the aqueous cleavage of the Si-H bond of SiH(SiH3)2-H (a cluster model of silicon) by water (helped by ethylenediamine), 3 further explicit waters, etchant at 1 mol/L, associative path / PBE0-D3(BJ)/SMD//B3LYP-D4 (remark: this method missed its lab check; the change with temperature is unreliable) / log10 k (Eyring, per bond, k in s⁻¹, 80 °C, 1 M etchant): 0.7
amorphous Cu20Al80, melt-quenched / DFT-PBEsol (remark: a learned potential made the glass) / characteristic distance from Cu to its nearest Cu neighbour: 2.62 Å / typical d(Cu–nearest Al): 2.46 Å / characteristic distance from Al to its nearest Al neighbour: 2.70 Å
dissociative attachment process e + GeCl2 → Cl⁻ + GeCl in the gas phase / r2SCAN-D4//ωB97X-D3(BJ) (remark: not checked against measurements) / thermochemical onset at 0 K: 0.55 eV
Y3Ge5 [Fdd2], r2SCAN structure, axes a < c < b / r2SCAN + Boltzmann transport with a constant mean free path (remark: not checked against measurements) / transverse ordinary magnetoresistance Δρ/ρ_0 (three-axis mean, B × mean free path = 100 T·nm): 3.6 % / transverse ordinary magnetoresistance Δρ/ρ_0 (three-axis mean, B × mean free path = 1000 T·nm): 75 % / relative resistivity change from orbital motion in a longitudinal magnetic field, averaged over three axes at Bℓ = 100 T nm: 1.2 % / relative resistivity change from orbital motion in a longitudinal magnetic field, averaged over three axes at Bℓ = 1000 T nm: 16 %
adsorbed Co(CO)4 on Co(0001) / rev-vdW-DF2 (remark: a ligand is bound by another atom than usual) / nearest-neighbour distance from adsorbate Co to surface Co: 2.37 Å / shortest interfacial C–Co bond, adsorbate C to surface Co: 1.89 Å / maximum Co-O bond length within the adsorbate: 2.18 Å / maximum C-O bond length within the adsorbate: 1.23 Å / adsorbate Co–C bond length: 1.90 Å
AlN [P6_3mc, hexagonal], intrinsic I_1 fault on the (0001) plane, under 2% tensile biaxial strain in the plane, repeated every 52 Å / DFT-r2SCAN (remark: not checked against measurements) / calculated bandgap narrowing: 0.085 eV / valence-band offset relative to the perfect crystal (positive when the edge is higher): 0.024 eV / conduction band offset relative to the perfect crystal (positive upward): -0.061 eV
decomposition of adsorbed CCCC to adsorbed CCC and adsorbed atomic carbon on the Mo(110) surface / optB88-vdW//rev-vdW-DF2 (remark: the same calculation in rev-vdW-DF2 missed its lab check) / forward activation barrier from the adsorbed reactant: 1.41 eV
amorphous Si3N4 with 4.3 NH2 and 4.3 NH per nm², reaction Ru(tmm)(CO)3 → Ru(tmm)(CO)2* + CO (Ru(tmm)(CO)3 = tricarbonyl(trimethylenemethane)ruthenium) at a full inhibitor layer of acetic acid (bound by AcOH + NH2* → C2H3O2* + NH3; 4.3 per nm²), 1.16 nm² cell / ωB97M-V//r2SCAN+rVV10 (remark: not checked against measurements; its edge-sharing tetrahedra may be unusually reactive; one patch of a glass that a learned potential made; the slab has a lower form) / ΔE_rxn (separated reactants → separated products): 0.98 eV
interstitial Ag atom in hydrogenated amorphous silicon containing 10 at.% hydrogen, charge 0, mean over cells / DFT-r2SCAN (remark: a learned potential made the glass; charge or spin leaves the guest in some cells; a saddle is unconfirmed) / transition-state total magnetic moment for migration: 1 μB / NN distance of Ag (migration transition state, TS): 2.47 Å / saddle-point strain energy of the amorphous network during migration: 0.56 eV
HfO2 (polar orthorhombic, No. 29) doped with La and Mo on 12.5% and 6.25% of the cation sites respectively, stress-free, one quasi-random Hf26La4Mo2O64 cell, uniform polarization reversal with oxygen crossing the cation planes, through Pbcm / DFT-r2SCAN (remark: the same calculation in r2SCAN+rVV10 missed its lab check; real films switch at far lower fields) / intrinsic E_c from the steepest slope of the path (forward): 17.8 MV/cm / E_c (intrinsic, max. path slope, backward): 23.9 MV/cm
gaseous InHF⁻, anion of: fluorohydridoindium / ωB97M-V//ωB97X-D3(BJ) / ground-state multiplicity: 1
ZrO2:Y,Ta (6.25 and 6.25 cat%, respectively) in the monoclinic P21/c phase, stress-free, one quasi-random Zr28Y2Ta2O64 cell / HSE06 on r2SCAN+rVV10 geometries (remark: not checked against measurements) / shift of the highest occupied level from its position in the polar Pca2_1 phase, using anion alignment: -0.01 eV / conduction-band offset relative to the polar Pca21 phase (anion-aligned): -0.18 eV
adsorbed Ta(NH)Br2 species on the N-terminated (10-11) facet of ε-phase TaN / RPBE//rev-vdW-DF2 (remark: the same calculation in rev-vdW-DF2 missed its lab check) / energy of formation from Ta(s), HBr(g), NH3(g) and H2(g): -4.58 eV
bare Mo(110) vs. amorphous Si3N4 (4.3 nm⁻² NH2, 4.3 nm⁻² NH), initial uptake of MoO2Cl2 after the inhibitor benzotriazole (100 Pa; a full layer wherever it stays), precursor at 10 Pa / transition-state theory on rev-vdW-DF2//r2SCAN+rVV10 (no better than guessing on published processes) (remark: this method missed its lab check on sticking probabilities; first steps on ideal surfaces, not a film's selectivity; one patch of a glass that a learned potential made; the limits are for a further step that takes 1 s or no time; the slab has a lower form; this approach missed its lab check on selectivity; uptake on Mo(110) may be too high; uptake on Si3N4 may be too high) / lower estimate of log10 of the relative uptake rate, Mo(110) vs. Si3N4, at T = 250 °C: 13.3 / lower estimate of log10 of the relative uptake rate, Mo(110) vs. Si3N4, at T = 400 °C: 11.4 / lower estimate of log10 of the relative uptake rate, Mo(110) vs. Si3N4, at T = 550 °C: 6.4 / upper bound for the uptake rate on Mo(110) relative to that on Si3N4, as log10, at 250 °C: 15.2 / upper bound for the uptake rate on Mo(110) relative to that on Si3N4, as log10, at 400 °C: 12.9 / upper bound for the uptake rate on Mo(110) relative to that on Si3N4, as log10, at 550 °C: 11.3
non-crystalline HfO2 with 6.7 surface OH groups per square nanometer, inhibitor layer of pivalic acid (bound by tBuCOOH + OH* → C5H9O2* + H2O), 1.19 nm² cell / ωB97M-V//r2SCAN+rVV10 (remark: r2SCAN+rVV10 missed its lab check on layers' densities and losses; one patch of a glass that a learned potential made) / incremental reaction energy per molecule from 0 to 0.8 molecules per nm²: -0.74 eV / incremental reaction energy per molecule from 0.8 to 1.7 molecules per nm²: -0.95 eV / incremental reaction energy per molecule from 1.7 to 2.5 molecules per nm²: -0.96 eV / incremental reaction energy per molecule from 2.5 to 3.3 molecules per nm²: -0.80 eV / incremental reaction energy per molecule from 3.3 to 4.2 molecules per nm²: 0.39 eV
bixbyite In2O3, vacancy on the indium sublattice, on the In site with 6 O neighbours at a mean 2.19 Å, net spin 1 μB at charge 0 and 0 μB at charge -1 / DFT-r2SCAN (remark: one charge is never the lowest (negative U); a lower electronic state was found; such values missed their lab check) / E(q = 0, R_eq of q = -1) − E(q = 0, R_eq of q = 0): 0.95 eV / Huang–Rhys factor for lattice relaxation after the charge-state change -1 → 0, evaluated in charge state 0: 28 / effective mode energy in charge state 0, one-dimensional 0/-1 configuration coordinate: 29 meV / E(q = -1, R_eq of q = 0) − E(q = -1, R_eq of q = -1): 1.21 eV / Huang–Rhys factor for lattice relaxation after the charge-state change 0 → -1, evaluated in charge state -1: 38 / effective mode energy in charge state -1, one-dimensional 0/-1 configuration coordinate: 29 meV